DFT results

Calculations on the gas-phase dissociative electron attachment e⁻ + Ta(NtBu)(NMe2)3 → Ta(NMe2)3⁻ + NtBu with ωB97M-V//ωB97X-D3(BJ) (remark: not checked against measurements) yield a thermochemical onset at 0 K of 6.28 eV. Calculations on the (11$\bar{2}$0) 180° domain wall in wurtzite AlN (the armchair inversion boundary, at -3% biaxial strain across the polar axis) with HSE06 on r2SCAN+rVV10 geometries (remark: not checked against measurements; small changes of the gap are unreliable) yield a computed bandgap energy (of a single domain, on the supercell's k-mesh) of 6.07 eV, a computed bandgap energy (with the walls, on the supercell's k-mesh) of 6.10 eV, a valence band maximum relative to that of a single domain of -0.03 eV and a CBM relative to the single-domain CBM of 0.00 eV. Calculations on the complex formed by a hydrogen interstitial defect and titanium at the hafnium position in m-HfO$_{2}$ (charge 0, spin 1/2, about C1 symmetry, nucleus: Hf with 7 O at 2.05 to 2.25 Å, 3.4 Å from the atom with the most spin) with r2SCAN on HSE06 geometries (remark: hardly checked against measurements for such a metal; the isotropic part lacks core polarization) yield a Hf-177 isotropic HFCC of 4.67 MHz and a ¹⁷⁷Hf dipolar HFC A$_{dip}$ (A∥ = A$_{iso}$ + 2A_dip) of 0.13 MHz. Calculations on gaseous HfCl(NMe2)3 (name: chlorotris(dimethylamido)hafnium) with ωB97M-V//ωB97X-D3(BJ) (remark: not checked against measurements; the ion is at best metastable) yield an anion VDE of 0.92 eV.